Calculated properties

[r²SCAN+U] Ga2CoTeO6 (C2/c, monoclinic): main component Vzz of the EFG tensor at Co = -11.0 ×10²¹ V/m², ηQ(Co) = 0.36, Co quadrupolar coupling magnitude = 112 MHz, highest nuclear quadrupole resonance frequency of cobalt = 23.7 MHz, main component Vzz of the EFG tensor at Ga = 4.47 ×10²¹ V/m², ηQ(Ga) = 0.87